LDA (VWN) predicts that a neutral Ru vacancy in RuIr3 (P4/mmm) (32-atom cell) has a density of states within about 0.4 eV of the Fermi level of 0.975 states/eV per atom.

DFT-HSE06 gives the neutral Mg self-interstitial in rhombohedral Mg₆Ga₅N (R3̄c) (24-atom supercell, referenced to the pure elements) (remark: doubtful: it includes the strain energy of another functional's geometry) a formation energy of 1.4 eV.

PET-OMat-S (machine-learned potential) predicts that orthorhombic TiCo₂Al(100) (Imm2) (d_slab = 6.2 Å) has a surface energy of 2.3 J/m².

rev-vdW-DF2 gives monoclinic Ta₃VSe₁₀ (Pm) a volume of 31 Å³ per atom.